| crystal | space group | case | theory | ΔE vs. the undeformed cell [meV atom⁻¹] | average in-plane normal stress (+ tensile, − compressive) [GPa] |
|---|---|---|---|---|---|
| TiNbCN | Cm, #8 | +1.5% biaxial strain in the (001) plane, other dimensions held | PET-MAD-S 1.6 (machine-learned potential) | 8.297 | 8.221 |
| CsCNS | Pnma | +1% biaxial strain in the (001) plane, other dimensions held | PBEsol | 0.225 | 0.257 |